| crystal | symmetry | system | method | result |
|---|---|---|---|---|
| Ir-Co-Ni compound IrCo<sub>2</sub>Ni | P-6m2 | (11-20) facet, 5.2 Å film | HSE06 | work function Φ 4.38 eV |
| titanium aluminum boride (Ti<sub>3</sub>AlB<sub>4</sub>) | Pmmm | Vac<sub>B</sub><sup>×</sup> center (8-fold site), 32-atom cell, from the pure elements | PET-OMAD-S (machine-learned potential) | ΔE<sub>f</sub> 2.81 eV |
| Ba-Pd-Ga compound BaPd<sub>3</sub>Ga<sub>4</sub> | P4/mmm | Ba<sub>i</sub><sup>×</sup> center, 32-atom cell, from the pure elements | PET-OMat-S (machine-learned potential) | ΔE<sub>f</sub> 2.85 eV |
| cesium gadolinium sulfide (CsGdS<sub>2</sub>) | P6<sub>3</sub>/mmc | Vac<sub>Cs</sub><sup>×</sup> center, 32-atom cell | PBEsol | average outward relaxation of the first-neighbor shell around the defect 0.058 angstrom; maximum atomic displacement in the host lattice 0.062 angstrom |